the aqueous equilibrium [ZnF(H2O)5]⁺ ⇌ [ZnF(OH)(H2O)3] + H2O + H⁺; ωB97M-V/SMD//B3LYP-D4 with 12 explicit outer waters (remark: this method missed its lab check; the method's mean absolute error on like measurements is 1.6 log units); pKa (25 °C): 9.7; standard Gibbs energy of reaction (Δ$_r$G°) at 25 °C: 55.1 kJ/mol
interstitial H near the interface of amorphous HfO2 on amorphous SiO2, 0.4 Å into the amorphous SiO2 from interface 2, bonded to 1 O at charge +1, bonded to 1 Si at charge -1; HISS (remark: one site in one model; a metastable level in HSE06; the H stays a proton, with its electrons on the stack's own atoms; not converged with the cell's size; its depth differs with its charge; the same calculation in HSE06 missed its lab check); 0/-1 trap level above the valence band edge of amorphous HfO$_2$: 2.79 eV
cyclo[CH(CH$_2$CH$_3$)CH$_2$CH$_2$CH$_2$CH$_2$]* → cyclo[C(CH$_2$CH$_3$)CH$_2$CH$_2$CH$_2$CH$_2$]* + H* on Al/Ni-terminated NiAl(110); optB88-vdW//rev-vdW-DF2 (remark: not checked against measurements); reaction energy at infinite separation of the adsorbed species: 0.93 eV
gaseous MoCp2Cl2; PBE0-D3(BJ); μ$_D$: 6.78 D; HOMO energy: -5.55 eV; calculated ΔE$_{HOMO}$-LUMO: 4.04 eV; zero-point correction: 457.2 kJ/mol; standard molar entropy S°_m(298 K): 448 J/(mol K)
monoclinic HZO (HfZrO$_4$) (Pc), C-H pair (C$_\text{O}$–H$_\text{i}$), polar orthorhombic phase, Hf and Zr in alternate (001) planes, charge +1, at a 3-fold site of O, C1 symmetry, local vibrational mode: the 3rd highest of 4, a bend or wag of H across its bond to C; r2SCAN meta-GGA (remark: the structure may be metastable in r2SCAN); mode frequency (harmonic): 872 1/cm; harmonic vibrational wavenumber after ¹²C → ¹³C isotopic substitution of the defect's C: 860 1/cm
dissociation of adsorbed CH$_3$O into adsorbed CH$_3$ and O on the Co/Si-terminated CoSi(100) surface; optB88-vdW//rev-vdW-DF2 (remark: not checked against measurements); reaction energy at infinite separation of the adsorbed species: -0.43 eV
NO adsorption complex on clean Ru(0001), undissociated, 0.99 molecules/nm²; r²SCAN+rVV10; shortest adsorbate–surface N–Ru distance: 2.02 Å; largest N-O bond length change upon adsorption: 0.074 Å
a rearranged form of bare monoclinic HfO2(001), after replacing 0.9 O per nm² by 2 Br each, 1.05 nm² cell; r²SCAN+rVV10 (remark: from a provisional projection); average Hf-O back-bond ICOHP before surface modification (bonds that stay intact, surface Hf that receives 1 added Br): -5.12 eV; mean ICOHP per intact Hf–O back bond in the modified surface, surface Hf carrying 1 added Br: -5.29 eV
an adlayer of NO on Al/Ir-terminated IrAl(110), 1.02 nm² cell; RPBE//rev-vdW-DF2 (remark: not checked against measurements); mean energy of adsorption per adsorbed species at 1.0 nm⁻² (more negative = stronger binding, zero = unbound): -1.58 eV; mean energy of adsorption per adsorbed species at 3.9 nm⁻² (more negative = stronger binding, zero = unbound): -1.15 eV; mean energy of adsorption per adsorbed species at 5.9 nm⁻² (more negative = stronger binding, zero = unbound): -1.08 eV; mean energy of adsorption per adsorbed species at 7.8 nm⁻² (more negative = stronger binding, zero = unbound): -1.02 eV; mean energy of adsorption per adsorbed species at 9.8 nm⁻² (more negative = stronger binding, zero = unbound): -0.86 eV; mean energy of adsorption per adsorbed species at 11.7 nm⁻² (more negative = stronger binding, zero = unbound): -0.76 eV
gaseous W(OH)4, name: tetrahydroxotungsten; r²SCAN-D4//ωB97X-D3(BJ) (remark: not checked against measurements); vertical IP: 6.97 eV; AIE: 6.40 eV; adiabatic EA: 0.54 eV; anion VDE: 1.27 eV
N_O in a-Ga$_2$O$_3$, in place of an O atom that had three Ga nearest neighbors at 1.86, 1.90 and 1.92 Å; HSE06 (relaxed in HSE06) (remark: a learned potential made the glass; not checked against measurements, and a related check on crystals missed; one site in one model); donor level (+/0) below E$_c$: 1.33 eV; acceptor level (0/-) below E$_c$: 1.58 eV; transition level (+/-) above E$_v$: 1.84 eV; donor level (+/0) above E$_v$: 1.96 eV; acceptor level (0/-) above E$_v$: 1.71 eV
the reactant complex of the gas-phase protolysis Rh(cod)Cp + HCl → Rh(cod)Cl + CpH, singlet; cod: 1,5-cyclooctadiene; ωB97X-D3(BJ); H–C distance (bond formed in the reaction): 2.64 Å; H-C MBO (bond formed on reaction): 0.00
Pt substituting for one Al atom at a depth of 2.4 Å in Al(111); r²SCAN+rVV10 on rescaled rev-vdW-DF2 geometries (remark: the same calculation in rev-vdW-DF2 missed its lab check on pure metals; reference state: run without spin, though it may be magnetic); E$_{seg}$ (vs. equivalent site 4.7 Å deep, negative when this site is preferred): 0.02 eV
pristine p(2×2)-reconstructed Si(100) with buckled dimers, surface Si atom (bonded to H and 3 Si; 0.3 Å below the adsorbate-free surface's top heavy atom) beside reacted SiH3(NiPr2) (split into C6H16NSi (on Si) and H (on Si)), 0.85 nm⁻² coverage; r²SCAN+rVV10 (remark: other products may be lower); Si-H bond distance: 1.50 Å; shortest Si–Si bond length: 2.36 Å; Si-Si bond length (max): 2.44 Å
reaction Si$_3$H$_8$* + Cl* → SiH$_3$SiH$_2$SiH$_2$* + HCl* on Si-terminated CoSi$_2$(111); rev-vdW-DF2 (remark: not checked against measurements; an adsorbed state has a lower form, perhaps behind a barrier; a pose with a barely broken bond is lower); reaction energy at infinite separation of the adsorbed species: 0.04 eV
unsupported 8-cation-layer (101) slab cleaved from ferroelectric o-ZrO$_2$ (Pca21), c as the polar axis, biaxial strain of +1.5%, OH⁻/H⁺ adsorbed on the positive/negative polar surfaces, 1 each per 38 Å²; LDA on r²SCAN+rVV10 geometries (remark: not checked against measurements; sensitive to the arrangement of H); E$_{vac}$ at the face with positive polarisation charge referenced to E$_{vac}$ at the face with negative polarisation charge: 1.24 eV
NH-covered Ni-terminated δ-Ni$_2$Si(100), indexed with b < a < c, slab area 1.05 × 10⁻¹⁴ cm² per cell; rev-vdW-DF2 (remark: the surface itself rearranges; lies above a mixture of thinner and denser layers in rev-vdW-DF2); work function for an areal density of 9.6 adsorbates per nm²: 4.10 eV; average QTAIM (Bader) charge per adsorbate at 9.6 nm⁻²: -1.15 e
reaction TiCpCl3* + Si* → TiCpCl2* + SiCl* on Si-terminated C49-TiSi2(021) (axes a < c < b); rev-vdW-DF2 (remark: a lower path, on which other bonds change too, may exist; the barrier may be too low, as DFT didn't follow the whole path); Ti-Cl bond length in the transition state (breaking bond): 2.45 Å; Cl···Si distance in the TS geometry (bond making): 2.32 Å; ν‡ (magnitude of the imaginary frequency, fixed slab): 24 1/cm; Q$_{ads}$^TS (Bader, net): -0.37 e; change in forward activation energy on including zero-point energy: 0.02 eV
(In, Cl) co-doped anatase TiO$_2$ (1 In_Ti + 1 Cl_O in 8 f.u.), lowest-energy configuration found, zero stress, space group P1; r²SCAN+rVV10 (remark: not checked against measurements; functionals give different forms of the anatase cell); average bond length at the In sites: 2.084 Å; shortest In bond length: 2.042 Å; In effective coordination number: 4.3; maximum displacement of indium atoms from their ideal sites: 0.64 Å; average bond length at the Ti sites: 1.906 Å; shortest Ti bond length: 1.799 Å
amorphous InGaZnO4 (cooled at 270 K/ps), In atom (bonded to 6 O; 3.82 Å from the defect) at an O vacancy holding one H (charge -1; as H on metal; the missing O was bonded to 2 In and 1 Ga; nearest metals In at 1.8 Å, Ga at 2.1 Å, In at 2.4 Å, In at 3.5 Å and Ga at 3.5 Å); r2SCAN meta-GGA (remark: such values missed their lab check, which had only other elements; a learned potential made the glass; it may ionize in a larger cell; metals trap two of the electrons, and in HSE06 such forms are almost never as stable as charge +1); quadrupole coupling constant C_Q of ¹¹⁵In: 227 MHz; electric field gradient asymmetry parameter: 0.36
layer of NH$_2$ adsorbed on the silicon-terminated (10$\bar{1}$1) face of hexagonal-phase MoSi$_2$, slab area 1.07 × 10⁻¹⁴ cm² per cell; rev-vdW-DF2 (remark: not checked against measurements); mean energy of formation per adsorbate from NH$_3$(g) and H$_2$(g) at 0.9 per nm²: -1.24 eV; mean energy of formation per adsorbate from NH$_3$(g) and H$_2$(g) at 3.7 per nm²: -0.99 eV
a-SiO$_2$ (4.1 OH/nm²), etch step (*O)Si(OH)3 + HF(g) → *OH + SiF(OH)3(g) (HF breaking the last Si-O back bond; once the site has reacted with 2 H2O), scission of the 1.63 Å bond at the Si with starting Si-O bonds of 1.61, 1.61, 1.63 and 1.65 Å, in-plane cell area 1.45 nm²; RPBE//r²SCAN+rVV10 (remark: not checked against measurements; one patch of a glass that a learned potential made; one site of one small amorphous model; the surface is metastable, as it has a lower form); adsorption energy E$_{ads}$ before reaction (negative = exothermic): -0.43 eV; overall reaction energy (isolated reactants to isolated products): -0.53 eV; reaction energy from separated reactants to adsorbed products: -0.54 eV; desorption energy of the gas-phase product: 0.01 eV
amorphous In-Ga-Zn oxide (In:Ga:Zn = 1:2:1), Zn atom (bonded to 4 O; 3.28 Å from the defect) at an O vacancy holding one H (charge -1; as H on metal; the missing O was bonded to 2 In and 1 Ga; nearest metals Ga at 1.6 Å, In at 1.9 Å, In at 2.3 Å, In at 3.2 Å and Zn at 3.3 Å); r2SCAN meta-GGA (remark: not checked against measurements; a learned potential made the glass; metals trap two of the electrons, and in HSE06 such forms are almost never as stable as charge +1; without the cell's charged background, about 0.2 eV higher per unit of positive charge; with the core hole its sign may differ); initial-state chemical shift of the Zn 1s binding energy from its mean in the defect-free film: -0.29 eV; initial-state zinc 1s core-electron binding energy minus that of the same atom without the defect: -0.07 eV
gas-phase dissociative ionization e⁻ + InEt2(hmds) → InEt2⁺ + hmds + 2 e⁻, hmds: bis(trimethylsilyl)amido; ωB97M-V//ωB97X-D3(BJ) (remark: not checked against measurements); thermochemical reaction threshold ΔE(0 K): 9.39 eV
Pt(111) with 0.9 F per nm² on its terrace, etch step *PtF3 + *F → PtF4(g) (the Pt is an adatom, and takes F from the terrace), 1.07 nm² cell; RPBE//r²SCAN+rVV10 (remark: not checked against measurements; its electronic state is in doubt; the open-shell product is less sure); reaction energy to the separated products: 1.31 eV; E$_{des}$ of the gaseous product: 1.31 eV
orthorhombic Hf$_2$Ni$_3$Si$_4$ (Cmce), r²SCAN geometry, a < c < b setting; PBEsol + Boltzmann transport with a constant mean free path (remark: the same calculation in r2SCAN missed its lab check; so anisotropic that a polycrystal's value can lie far from the mean); 1/(e·abs(mean R$_H$)) at 295 K: 2.54 ×10²² cm⁻³; μ$_H$/λ at 295 K (mean free path λ in nm): 1.21 cm²/(V s)
gas-phase reaction Ti2Cl8 → 2 TiCl4; PBE0-D3(BJ) (remark: not checked against measurements); dissociation enthalpy (T = 298 K): 12.9 kJ/mol; reaction entropy change, ΔS$_r$, at 298 K and 1 bar: 128 J/(mol K)
hydroxyl-terminated wurtzite ZnO(0001) with bridging OH at a surface density of 5.6 nm⁻², C atom (in C6H18N3Sn; bonded to 3 H and N; one of 6 alike) of the adsorbed product of the step O-H* + Sn(NMe2)4 → O-Sn(NMe2)3* + HNMe2, 0.92 nm⁻² coverage; HSE06 ΔSCF on r²SCAN+rVV10 geometries (remark: its lab check passed, but had no case like this; the slab has an unscreened polarization field; the slab's own field lowers the top's lines by roughly 0.2 eV against the substrate's; the product may have lower forms); carbon 1s ionisation energy referred to the adsorbate-free surface's vacuum level after calibration against a single measured line: 288.98 eV
the reaction CHCCHCHCC* + O* → CCCHCHCC* + OH* on Mo(111); harmonic transition-state theory on r²SCAN+rVV10//rev-vdW-DF2 (remark: the same calculation in rev-vdW-DF2 missed its lab check on barriers); 200 °C forward rate constant per site at unit coverages, log10(k/s⁻¹): 0.2; 300 °C forward rate constant per site at unit coverages, log10(k/s⁻¹): 2.4; 400 °C forward rate constant per site at unit coverages, log10(k/s⁻¹): 4.0; log10 k$_b$ (s⁻¹ per site, unit coverages) at 300 °C: 5.2
gas-phase dissociative ionization e⁻ + GePhCl3 → GePhCl2 + Cl⁺ + 2 e⁻; r²SCAN-D4//ωB97X-D3(BJ) (remark: not checked against measurements); thermochemical reaction threshold ΔE(0 K): 16.91 eV
one Cr atom on free-standing monolayer h-BN with a four-atom hole (one N and its three neighbours); r²SCAN+rVV10 (remark: not checked against measurements; the atom falls into the opening, which then holds it; leaving the opening costs more); barrier to cross the sheet from its landing position: 0.00 eV
scandium–lanthanum neutral-atom pair in isolation, lowest electronic state found, relative to the separated-atom limit; scalar-relativistic PBE0 (remark: not checked against measurements); interatomic potential energy U(r) at r = 0.7 Å: 618.6 eV; interatomic potential energy U(r) at r = 0.8 Å: 390.2 eV; interatomic potential energy U(r) at r = 0.9 Å: 257.2 eV; interatomic potential energy U(r) at r = 1 Å: 169.8 eV; interatomic potential energy U(r) at r = 1.1 Å: 111.0 eV; interatomic potential energy U(r) at r = 1.2 Å: 74.08 eV